We ran r²SCAN on NbHfO4 [I41md] (remark: doubtful: two programs disagree under PBEsol) and found that its density is 7.594 g/cm³.

When Cd2MgSSe2 [P3m1] is calculated with HSE06 (remark: doubtful: it includes the strain energy of another functional's geometry), the energy of formation is -0.87 eV/atom.

We ran SevenNet-0 (machine-learned potential) on Mg2Nb2S7 [C2/m] and found that its energy of formation is -0.94 eV/atom.

We ran PET-OMat-S (machine-learned potential) on Co5NiTi [P4/mmm] and found that its bulk modulus is 160 GPa.

We ran PBEsol on CdBeSeTe [Cc] and found that its density is 5.587 g/cm³, its mean distance to the nearest neighbour is 2.391 Å, its lattice constant a is 8.331 Å, its lattice constant b is 8.330 Å, its lattice constant c is 6.910 Å and its β of the conventional cell is 125.6 °.

We ran optB88-vdW on BaAl4GeSi2 [P4/mmm] and found that its density of states within about 0.2 eV of the Fermi level is 0.430 states/eV per atom.

We ran r²SCAN on GaAlMn6N2 [Fm-3m] and found that its net moment is 1.90 μB/atom.

We ran PBEsol on BeNaAs [P4/nmm] and found that its hole mass (harmonic mean over directions) is 0.267 m_e, its shear modulus (Hill average) is 31.96 GPa, its Young's modulus (Hill average) is 78.29 GPa, its elastic constant C11 is 120.5 GPa and its elastic constant C12 is 20.15 GPa.